At the PBEsol on HSE06 geometries level, the C_O–F_O pair in monoclinic HfO₂ (P2₁/c, No. 14) (charge 0, spin 1/2, on the O site with 4 Hf at a mean 2.20 Å and the O site with 3 Hf at a mean 2.08 Å, about C1 symmetry, nucleus: O with 4 Hf at 2.13 to 2.27 Å, 2.75 Å from the atom with the most spin) (remark: this charge is never the stable one; the sign means little, as η is near 1) shows a ¹⁷O NQCC of -0.60 MHz.

According to r2SCAN on HSE06 geometries, the B_Si–Ge_Si pair in alpha-quartz SiO₂ (P3₂21, No. 154) (charge +1, spin 1, about C1 symmetry, nucleus: O with 2 Si at 1.59 to 1.63 Å, 2.6 Å from the atom with the most spin) (remark: HSE06, which gave the structure, may spread the hole too far) has a ¹⁷O NQCC of -5.06 MHz and a N↑ − N↓ in the atom's Voronoi cell of 0.067 electrons.

At the r2SCAN on HSE06 geometries level, the point defect Cu_Al in sapphire (Al₂O₃) (charge 0, spin 1, about C3 symmetry, nucleus: O with 3 Al at 1.86 to 1.97 Å and 1 Cu at 2.00 Å, 2.0 Å from the atom with the most spin, mean of 3 alike) shows a ¹⁷O NQCC of 2.74 MHz and a N↑ − N↓ in the atom's Voronoi cell of 0.150 electrons.

According to DD-PBE0 on HSE06 geometries, the point defect Al_Ti in rutile TiO₂ (P4₂/mnm, No. 136) (charge 0, spin 1/2, about C1 symmetry, nucleus: O with 2 Ti at 1.92 to 1.94 Å and 1 Al at 1.94 Å, 2.7 Å from the atom with the most spin) (remark: the sign means little, as η is near 1) has a ¹⁷O NQCC of 1.66 MHz.

According to PBEsol on HSE06 geometries, the Al_Zn–N_O pair in InGaZnO₄ (P2/m, No. 10) (Ga and Zn ordered in rows, charge +1, spin 1/2, on the O site with 2 Ga and 2 Zn at a mean 2.03 Å, about Cs symmetry, nucleus: O with 2 Ga at 1.89 to 2.17 Å and 2 Zn at 1.96 to 1.99 Å, 2.81 Å from the atom with the most spin, mean of 2 alike) (remark: the sign means little, as η is near 1) has a ¹⁷O NQCC of 2.55 MHz.